When a free-standing TiO2(110) thin film (rutile, P42/mnm, 4 cation layers) (2×1 cell, with 1 × (O replaced by 2 F) on each face per 38 Å² cell) is calculated with r²SCAN+rVV10 (remark: not checked against measurements), the tensile (+) or compressive (−) surface stress along the cell's 5.90 Å axis is 1.05 N/m, the surface stress perpendicular to the 5.90 Å cell edge (tensile positive) is 1.51 N/m and the unsigned shear surface stress along the cell's 5.90 Å side is 0.00 N/m.